Simulation summary

Within PBEsol, SnSiC2 (No. 186) (uniaxial strain ∥ [11-20]: -0.75%) is found to have a directional harmonic mean hole mass ⟨1/mh*⟩⁻¹ of 0.503 m0, an E_strain of 0.763 meV atom⁻¹ and a uniaxial stress σ (positive in tension) of -2.318 GPa.
Within PBEsol+D3, rutile MgF2 (P42/mnm) (+1.6% uniaxial strain along [110]) is found to have a directional harmonic mean hole mass ⟨1/mh*⟩⁻¹ of 2.940 m0, an E_strain of 1.294 meV atom⁻¹ and a uniaxial stress σ (positive in tension) of 2.942 GPa.
SnGe4Si7 (Cm) (+2.25% uniaxial strain along [010]) was studied in LDA, where its directional harmonic mean hole mass ⟨1/mh*⟩⁻¹ equals 0.151 m0.
PbAl2TiO6 (No. 121) (under an applied pressure of 15 GPa) was studied in AM05, where its directional harmonic mean hole mass ⟨1/mh*⟩⁻¹ equals 0.726 m0.
CaPbTe2 (No. 123) (+1.6% (001) biaxial strain) was studied in TPSS, where its directional harmonic mean hole mass ⟨1/mh*⟩⁻¹ equals 0.186 m0, its E_strain equals 4.907 meV atom⁻¹ and its average of the two in-plane principal stresses (tension taken as positive) equals 1.532 GPa.
Within PBEsol, MgBiSbSe4 (No. 12) (uniaxial strain ∥ [100]: +2%) (remark: doubtful: the differences between the cells may be largely numerical noise or rounding) is found to have a directional harmonic mean hole mass ⟨1/mh*⟩⁻¹ of 0.974 m0.
Ge2SiN4 (No. 9) was studied in PBE+D3 (remark: doubtful), where its directional harmonic mean hole mass ⟨1/mh*⟩⁻¹ equals 1.336 m0.
Within PBE, Na5Cl3I2 (No. 12) (-1% (001) biaxial strain) (remark: doubtful) is found to have a directional harmonic mean hole mass ⟨1/mh*⟩⁻¹ of 1.091 m0.
Cu4ICl3 (No. 215) (-2% (111) biaxial strain) was studied in r2SCAN, where its directional harmonic mean hole mass ⟨1/mh*⟩⁻¹ equals 0.839 m0, its E_strain equals 3.956 meV atom⁻¹ and its average of the two in-plane principal stresses (tension taken as positive) equals -1.337 GPa.
Within PBE+D3, InGaO3 (R3c) (+4.5% uniaxial strain along [0001]) (remark: doubtful) is found to have a directional harmonic mean hole mass ⟨1/mh*⟩⁻¹ of 1.396 m0.
A two-dimensional structure of Ti2SSe3 (at the lattice parameters of Sn2SSe3) was studied in rev-vdW-DF2, where its directional harmonic mean hole mass ⟨1/mh*⟩⁻¹ equals 0.252 m0.
CsGeBr3 (Pm-3m) (on the lattice of CsSnBr3) was studied in PBEsol, where its directional harmonic mean hole mass ⟨1/mh*⟩⁻¹ equals 0.120 m0.